Calculated properties

Crystal; Case; Method; Remark; Result
vapor-phase conversion of WCl6 and GeH3 into WCl5 and GeH3Cl by an abstraction mechanism; -; ωB97M-V//ωB97X-D3(BJ); "this method missed its lab check on transition metals' reaction enthalpies; strong spin-orbit coupling is left out"; "reaction enthalpy at 298 K -217.0 kJ/mol; Gibbs energy of reaction at 100 °C and 1 bar -226.5 kJ/mol; Gibbs energy of reaction at 200 °C and 1 bar -228.8 kJ/mol; Gibbs energy of reaction at 300 °C and 1 bar -231.0 kJ/mol; Gibbs energy of reaction at 400 °C and 1 bar -233.1 kJ/mol"
gas-phase reaction W(CH3)6 + HCOOH → W(HCOO)(CH3)5 + CH4; -; ωB97M-V//ωB97X-D3(BJ); this method missed its lab check on transition metals' reaction enthalpies; "reaction enthalpy at 298 K -154.6 kJ/mol; Gibbs energy of reaction at 100 °C and 1 bar -136.7 kJ/mol; Gibbs energy of reaction at 200 °C and 1 bar -132.1 kJ/mol; Gibbs energy of reaction at 300 °C and 1 bar -127.5 kJ/mol; Gibbs energy of reaction at 400 °C and 1 bar -122.9 kJ/mol"
the gas-phase silylation Sn(N(CH3)2)4 + SiH4 → Sn(N(CH3)2)3(SiH3) + HN(CH3)2; -; ωB97M-V//ωB97X-D3(BJ); not checked against measurements; "reaction enthalpy at 298 K -16.3 kJ/mol; Gibbs energy of reaction at 100 °C and 1 bar -34.5 kJ/mol; Gibbs energy of reaction at 200 °C and 1 bar -39.4 kJ/mol; Gibbs energy of reaction at 300 °C and 1 bar -44.3 kJ/mol; Gibbs energy of reaction at 400 °C and 1 bar -49.2 kJ/mol"
the gas-phase ligand exchange Ru(acac)3 + BH3 → RuH(acac)2 + BH2OC(CH3)(CHC(CH3)(O)); acac: acetylacetonate; ωB97M-V//ωB97X-D3(BJ); not checked against measurements; "reaction enthalpy at 298 K -70.4 kJ/mol; Gibbs energy of reaction at 100 °C and 1 bar -86.7 kJ/mol; Gibbs energy of reaction at 200 °C and 1 bar -91.7 kJ/mol; Gibbs energy of reaction at 300 °C and 1 bar -96.7 kJ/mol; Gibbs energy of reaction at 400 °C and 1 bar -101.7 kJ/mol"
homogeneous gas-phase step Zr(N(CH3)2)4 + CH3 ⟶ CH4 + Zr(CH3NCH2)(N(CH3)2)3; -; PW6B95-D3(BJ)//ωB97X-D3(BJ); the same calculation in ωB97M-V missed its lab check on transition metals' reaction enthalpies; reaction enthalpy at 298 K -82.5 kJ/mol
ligand-exchange pathway from TaH3I2 + BH3 to TaH4I + BH2I in the gas phase; -; PW6B95-D3(BJ)//ωB97X-D3(BJ); not checked against measurements; reaction enthalpy at 298 K 119.2 kJ/mol
gas-phase ligand exchange Pt(MeCp)Me3 + SiCl4 = Pt(MeCp)Me2Cl + SiCl3CH3; -; PW6B95-D3(BJ)//ωB97X-D3(BJ); not checked against measurements; reaction enthalpy at 298 K -7.5 kJ/mol
gas-phase reaction WF4I2 + HI → WF3I3 + HF; -; PW6B95-D3(BJ)//ωB97X-D3(BJ); the same calculation in ωB97M-V missed its lab check on transition metals' reaction enthalpies; reaction enthalpy at 298 K 39.9 kJ/mol